{"formula": "Zr₄I₄Br₃Cl", "sg": "P1, no. 1", "xc": "r²SCAN+D3(BJ)", "mean distance from Br to its 3 nearest neighbours [Å]": 2.815}
{"formula": "Ta₂ZnBr₆", "sg": "C2/m, no. 12", "xc": "r²SCAN+D3(BJ)", "mean distance from Br to its 3 nearest neighbours [Å]": 2.687}
{"formula": "Y₂OIBr", "sg": "C2/m, no. 12", "xc": "r²SCAN+D3(BJ)", "mean distance from Br to its 3 nearest neighbours [Å]": 2.901, "mean distance from I to its 3 nearest neighbours [Å]": 3.141}
{"formula": "Li₂IrI₅Br", "sg": "Cm, no. 8", "xc": "r²SCAN+D3(BJ)", "mean distance from Br to its 3 nearest neighbours [Å]": 2.601, "mean distance from I to its 3 nearest neighbours [Å]": 2.829}
{"formula": "Sr₂Pb₄I₅Br₇", "sg": "Pm, no. 6", "xc": "rVV10", "mean distance from Br to its 3 nearest neighbours [Å]": 3.089, "mean distance from I to its 3 nearest neighbours [Å]": 3.278}
{"formula": "Mg2Ac2Ge2IBr", "sg": "P2/m", "xc": "rev-vdW-DF2", "mean distance from Br to its 3 nearest neighbours [Å]": 3.208, "mean distance from I to its 3 nearest neighbours [Å]": 3.424}